Simulation summary

We ran HSE06 on BaCa$_2$LaNi in P4/mmm and found that its average volume per atom is 37.9 Å³ per atom.